DFT results

## La3InSe2 in Immm
r2SCAN+rVV10 results
mean Bader basin volume (La): 24.6 Å³
mean Bader basin volume (In): 41.5 Å³
mean Bader basin volume (Se): 33.7 Å³

## C10H6N2S3 in P21
r2SCAN+rVV10 shifted to the HSE06 gap results
refractive index at long wavelengths: 2.06
electronic permittivity: 4.24
refractive index at 589 nm: 2.22
birefringence at long wavelengths: 0.646
birefringence at 589 nm: 0.851
Abbe number: 6.6

## Ti3NiZn2 in P4/mmm
DFT-r2SCAN results
quadrupole coupling size (Zn): 1.73 MHz
highest NQR line (Zn): 0.519 MHz

## HoCu4Ag in F-43m
DFT-r2SCAN results
remark: metallic, and in good metals electrons carry most of the heat
electronic thermal conductivity by Wiedemann Franz at 300 K: 27 W/(m K)
bulk over shear modulus: 2.81
longitudinal sound speed: 4.26 km/s
transverse sound speed: 2.09 km/s
mean sound speed: 2.35 km/s
Debye temperature: 286 K
minimum lattice thermal conductivity: 0.79 W/(m K)

## Cr12P7 in P-6
DFT-r2SCAN results
resistivity times mean free path along worst axis: 48.4 ×10⁻¹⁶ Ω m²
spin polarisation of current: 7 %

## La5Sn11 in Immm
DFT-r2SCAN results
unscreened plasma energy of free electrons: 3.64 eV
least unscreened plasma energy over polarisations: 1.73 eV
lowest plasmon: 13.18 eV
plasmonic quality −ε1/ε2 at 633 nm: 0.17
sunlight absorbed by an opaque piece: 38 %
daylight through a 10 nm film: 23 %

## Mg2RuSn in P63/mmc
DFT-r2SCAN results
states at the Fermi level: 0.53 per eV per atom

## Y4Nb2Sn3C3 in C2/c
DFT-r2SCAN results
formation energy: -0.66 eV/atom

## Y2Ni4GeSb3 in P-4m2
DFT-r2SCAN results
states at the Fermi level: 0.45 per eV per atom

## K2Zn3F8 in C2/m
r2SCAN shifted to the HSE06 gap results
refractive index at 589 nm (at 9° from a): 1.42
refractive index at 589 nm (nearly perpendicular to the ab plane): 1.43
refractive index at 589 nm (along b): 1.43

## Li2YInBr6 in R3
r2SCAN+rVV10 results
formation energy: -1.66 eV/atom

## Sr10TiRu4O20 in I4/mmm
DFT-r2SCAN results
formation energy: -2.55 eV/atom